First-principles data

free-standing (001) slab of tetragonal (P42/nmc) Hf0.5Zr0.5O2 with 3 cation layers, indexed on a 3.6 × 3.6 × 5.2 Å cell, Hf and Zr in alternate planes, bare; HSE06 on r2SCAN+rVV10 geometries (remark: not checked against measurements; the k-mesh can miss a band edge); χ (bulk CBM, two-surface average) 2.76 eV
free-standing (100) slab of tetragonal (P42/nmc) ZrO2 with 8 cation layers, indexed on a 3.6 × 3.6 × 5.2 Å cell, with 1 × (O replaced by 2 Cl) on each face per 37 Å² cell; one-shot HSE06 on r2SCAN+rVV10 orbitals and geometries (remark: not checked against measurements; the k-mesh can miss a band edge); χ (bulk CBM, two-surface average) 3.93 eV